Calculations on the (01-11) surface plane of YAl2Si2 (yttrium aluminum silicide) (P-3m1) with the study of adsorption in HSE06 (starting from r2SCAN's structures) yield a DFT-HSE06 adsorption energy of atomic hydrogen of -0.56 eV.
Calculations on CsHfZrTi4GaSi9Te2 (Pmm2) with r2SCAN+rVV10 yield a magnetic moment per atom of 0.0 Bohr magnetons per atom.
With r²SCAN, we obtain for HfZr3O8 (hafnium zirconium oxide) (P-1) an atomic volume of 12 Å³ per atom.
Calculations on the (110) surface of Li4CaZn (Cmmm) with RPBE (remark: on the LiCa side of (110), next to Ca and Li) yield a dissociation barrier of adsorbed N2 (RPBE) of 1.01 eV.
With GW (G₀W₀@r2SCAN), we obtain for Be7C2N2 (Fd-3m) a calculated VBM–CBM gap of 2.8 eV.
Calculations on TiGe2F8 (C2/m) with r2SCAN+U+rVV10 yield a calculated VBM–CBM gap of 2.9 eV.
With r²SCAN, we obtain for Mo13As2 (molybdenum arsenide) (I4/mmm) an atomic volume of 16 Å³ per atom.
Calculations on the (021) surface of Li2ZrSnS4 (P2/c) with r2SCAN+D3 (remark: perhaps lowered by a distortion) yield an E_surf of 0.5 J/m².
Calculations on a substitutional P impurity at the S site (P_S) in Zn3BeS4 (zinc beryllium sulfide) (I-42m) with the study of a defect (r2SCAN+rVV10, along one configuration coordinate) yield an acceptor-related photoluminescence bandwidth (room temperature) of 0.35 eV and a HR factor of the defect of 9.1.
With r²SCAN, we obtain for Cu4MgO5 (I4/m) a bulk elastic modulus of 125 GPa.
With r²SCAN, we obtain for Zr3Ir3SiP2 (Pnma) a density of 11.14 g/cm³, an energy above the lowest-energy combination of other phases of -10 meV per atom, a cohesive energy (E_coh) of 6.79 eV atom⁻¹ and a density of states at the Fermi energy of 0.39 per eV per atom.
Calculations on La12OCl34 (Pm) with an estimate of Ce³⁺'s light (r2SCAN+U ΔSCF and a learned potential's force constants, scaled to measurement) yield a predicted energy of the 5d–4f luminescence of Ce³⁺ of 3.41 eV.
With r2SCAN+rVV10, we obtain for a neutral Cd vacancy (V_Cd) in Cd2Be3Se4S (P21) (Cd-rich) an E_form of 3.7 eV.
Calculations on the (001) surface plane of KCuSnTe2 (potassium copper tin telluride) (Pnma) with r2SCAN+rVV10 yield an E_surf of 0.3 J/m².
Calculations on Pb17PtZr6Ti12O54 (Pm) with HSE06 yield a calculated band-gap energy (incl. SOC) of 3.12 eV.
With r2SCAN+rVV10, we obtain for Y2Ni12P7 (yttrium nickel phosphide) (P-6) a bulk elastic modulus of 191 GPa.